First-principles data

| formula | space group | system | theory | result | expt. |
|---|---|---|---|---|---|
| ordered Hf0.5Zr0.5O2 | I41md | nonmagnetic calculation | r2SCAN meta-GGA | density 7.27 g/cm³; cohesive energy 7.62 eV/atom | - |
| KH2PO3S | Cm | - | r2SCAN meta-GGA | density 2.20 g/cm³; energy above competing phases -17 meV/atom; cohesive energy 4.18 eV/atom | - |
| rock salt calcium monotelluride | - | - | r2SCAN meta-GGA | density 4.28 g/cm³; energy above competing phases -1004 meV/atom; cohesive energy 4.10 eV/atom | density = 4.33 g/cm³ (B1), cohesive energy = 3.43 eV per atom (heats of formation) |
| La2IrO6 | P212121 | - | r2SCAN meta-GGA | density 7.11 g/cm³; energy above competing phases 15 meV/atom; cohesive energy 6.02 eV/atom | - |
| HfPtGa | Pnma | - | r2SCAN meta-GGA | density 14.21 g/cm³; energy above competing phases 64 meV/atom; cohesive energy 5.94 eV/atom; states at Fermi level 0.46 per eV per atom | - |
| Co2Ge | Pnma | - | r2SCAN meta-GGA | density 9.30 g/cm³; energy above competing phases 83 meV/atom; cohesive energy 4.41 eV/atom; states at Fermi level 0.58 per eV per atom | Co2Ge (hexagonal, P63/mmc): density = 8.91 g/cm³ (theoretical) |
| Sr2Nb2O7 | Cmc21 | - | r2SCAN meta-GGA | density 5.14 g/cm³; energy above competing phases -9 meV/atom; cohesive energy 6.49 eV/atom | density = 5.206 g/cm³ (from XRD lattice parameters) |
| P2TeSe2 | C2/m | - | r2SCAN+rVV10 | density 4.70 g/cm³; energy above competing phases 107 meV/atom; cohesive energy 2.96 eV/atom | - |